Simulation summary

cubic ZnTe (zinc telluride) (space group F-43m, No. 216) by r2SCAN+rVV10 -> maximum electromechanical coupling coefficient k_t² 0.0 %, piezoelectric charge coefficient d33 along the direction of its maximum 0.9 pC/N, maximum longitudinal piezoelectric constant e33 0.06 C/m2, highest e31,f of a substrate-clamped film 0.06 C/m2, maximum piezoelectric voltage constant g33 10.3 mV m/N, (e31,f²/ε)_max 0.0 GPa
V2GeC (space group P63/mmc) by r2SCAN meta-GGA -> volumetric mass density 6.59 g/cm^3, signed distance to the hull of all other phases (positive above) -20 meV/atom, cohesive energy Ec 5.73 eV atom⁻¹, N(EF) 0.62 per eV per atom; vs experiment: density 6.5 g/cm³
orthorhombic intermetallic Sr2Ag5Cd5(001) surface (space group Cmmm, No. 65) by r2SCAN meta-GGA -> surface energy per unit area 0.83 J m-2
monoclinic Y2CoSi2 (yttrium cobalt silicide) (space group C2/m, No. 12) by DFT (PBEsol) -> formation energy -0.84 eV atom⁻¹